Calculated properties

Al1 As3 In5 P3 in No. 1, Sb-on-P substitution (site 3 of 3), 1 in 6 by r2SCAN+rVV10 (remark: doubtful: it includes the strain energy of another functional's geometry) => substitution energy 0.80 eV